Computed values

A surface Mo atom (bonded to O and 10 Mo, and to 2 O of the adsorbate; 1.1 Å below the adsorbate-free surface's top heavy atom) beside reacted RuO4 (split into O3Ru (on Mo) and O (on Mo)) on Mo(110)-(2×1)-O (θ = 1/2, 3-fold hollow sites) (adsorption density 0.89 nm⁻²) was studied in PBEsol ΔSCF on r2SCAN+rVV10 geometries (remark: its lab check passed, but had no case like this; other products may be lower), where its core-level Mo 3d5/2 binding energy (from the Fermi level, calibrated to one measured line) equals 228.37 eV and its core-level Mo 3d5/2 binding-energy shift (relative to the substrate's own line) equals 0.48 eV.